First-principles data

We ran HSE on Br6MnPbSr in P-31c and found that its calculated direct band gap is 4.06 eV and its calculated band gap including spin-orbit coupling is 3.26 eV.
When CsN4ReTh in P21/m is calculated with HSE, the calculated direct band gap is 3.45 eV, the calculated band gap including spin-orbit coupling is 3.37 eV and the calculated lowest direct bandgap including spin-orbit interaction is 3.44 eV.
We ran HSE on BrInTe in P21/c and found that its calculated direct band gap is 2.52 eV, its calculated band gap including spin-orbit coupling is 2.36 eV and its calculated lowest direct bandgap including spin-orbit interaction is 2.36 eV.
When BrCrO3Sr2 in P4/nmm is calculated with HSE, the calculated direct band gap is 3.81 eV.
We ran r²SCAN+rVV10 on C20H10La2O18 in P-1 and found that its calculated direct band gap is 2.83 eV.
We ran HSE on Cs2F8Mg3 in C2/m and found that its calculated direct band gap is 8.11 eV and its calculated band gap including spin-orbit coupling is 7.99 eV.
We ran HSE on KNb8O14 in Pbam and found that its calculated direct band gap is 0.35 eV.
When CrNb3(PO4)6 in R3 is calculated with HSE, the calculated direct band gap is 3.96 eV.
We ran GW (G0W0@r²SCAN) on calcite-type aluminum orthoborate and found that its calculated direct band gap is 9.57 eV, its quasiparticle weight at the valence band maximum is 0.82 and its Z factor at the conduction band edge is 0.86.
When Am2O6Th in P-3m1 is calculated with HSE, the calculated direct band gap is 1.35 eV.
When GaLaSe2 in Pm is calculated with HSE, the calculated direct band gap is 1.72 eV and the calculated band gap including spin-orbit coupling is 0.94 eV.
We ran HSE on FeP2O7 in Cc and found that its calculated direct band gap is 2.20 eV.